First-principles data

r²SCAN+rVV10 gives C8H18Cd2Cl4N2O6 in P21/c, #14 a field gradient Vzz (N) of -2.56 ×10²¹ V/m², a field gradient's asymmetry (N) of 0.13, a quadrupole coupling size (N) of 1.27 MHz, a highest NQR line (N) of 0.989 MHz, a field gradient Vzz (Cd) of 2.23 ×10²¹ V/m² and a field gradient's asymmetry (Cd) of 0.62. r²SCAN+rVV10 predicts that PdBa5P in P21/m, #11 has a nearest neighbours (Ba–Pd) of 3.08 Å and a nearest neighbours (Ba–P) of 3.12 Å. r2SCAN predicts that IrFeP in F-43m, #216 has an interband ε2 (0.5 eV) of 67, an interband ε2 (0.75 eV) of 74, an interband ε2 (1 eV) of 43, an interband ε2 (1.25 eV) of 28, an interband ε2 (1.5 eV) of 35 and an interband ε2 (2 eV) of 24. r2SCAN predicts that MnZn4Se5 in R3m, #160 has a magnetic moment of 0.00 μB/atom. r2SCAN predicts that ordered ScSe0.2S0.8 in R-3m, #166 has a colour CIELAB (L*) of 82, a colour CIELAB (a*) of -5, a colour CIELAB (b*) of 44 and a colour CIELAB (C*) of 45. r2SCAN gives PdRh4Nb5 in P4/mmm, #123 an elastic constant (C11) of 379 GPa, an elastic constant (C12) of 126 GPa, an elastic constant (C13) of 167 GPa, an elastic constant (C33) of 380 GPa, an elastic constant (C44) of 109 GPa and an elastic constant (C66) of 25.5 GPa. r2SCAN gives Al2AgSc3 in P4/mmm, #123 a resistivity times mean free path along worst axis of 18.8 ×10⁻¹⁶ Ω m². r2SCAN gives AuPdTiHf in P4mm, #99 an electrons per atom (filled shells, Hf 5d) of 3.0, a band centre from the Fermi level (filled shells, Hf 5d) of -1.90 eV, an electrons per atom (filled shells, Ti 3d) of 2.9, a band centre from the Fermi level (filled shells, Ti 3d) of -1.41 eV, an electrons per atom (filled shells, Pd 4d) of 9.3 and a band centre from the Fermi level (filled shells, Pd 4d) of -3.33 eV. r²SCAN+U gives V2MnO5 in Cmcm, #63 a shear modulus of 65.3 GPa, a Young's modulus of 173 GPa, a Poisson ratio of 0.33, a density of 4.30 g/cm³, a hydrostatic bulk modulus of 165 GPa and a universal anisotropy index of 0.37. r2SCAN predicts that MgRuIr6 in P4/mmm has an interband ε2 (3 eV) of 17 and an interband ε2 (5 eV) of 6.9. r²SCAN+rVV10 predicts that UCu2Rb2Se4 in C2/m, #12 has a distance to the next valence band of its spin of 0.28 eV. r²SCAN+rVV10 gives Bi2InCa2 in P63/mmc, #194 a field gradient Vzz (Ca) of 0.53 ×10²¹ V/m², a field gradient's asymmetry (Ca) of 0.00, a quadrupole coupling size (Ca) of 0.522 MHz, a highest NQR line (Ca) of 0.112 MHz, a field gradient Vzz (In) of 5.39 ×10²¹ V/m² and a field gradient's asymmetry (In) of 0.00.